Simulation summary

Compound	System	Functional	Remark	Result
Al2O3(0001) (α phase, clean surface)	S atom (bonded to O and Al of the surface) of adsorbed atomic S, 0.73 nm⁻² coverage	r2SCAN+rVV10	-	S–O bond length to the surface 1.81 angstrom; S–Al bond length to the surface 2.20 angstrom; height along the surface normal, measured from the adsorbate-free slab's topmost heavy atom 1.7 angstrom
pristine molybdenum (110) substrate	S atom (bonded to 2 O, and to Mo of the surface) of intact adsorbed SO2, 0.89 nm⁻² coverage	r2SCAN+rVV10	at best metastable, as a reacted form is lower	interatomic distance between bonded S and O atoms 1.66 angstrom; S–Mo bond length to the surface 2.41 angstrom; height along the surface normal, measured from the adsorbate-free slab's topmost heavy atom 2.1 angstrom